DFT results

* Sc4RhCo2Zn (R-3m), Pt substituting for Rh, 1 in 4: PBEsol ΔE<sub>sub</sub> -0.55 eV
* MnCo<sub>2</sub>Ga<sub>8</sub> (110) surface (Cmmm), 12.8-Å-thick slab: PET-OMat-S (machine-learned potential) specific surface energy 1.01 J/m2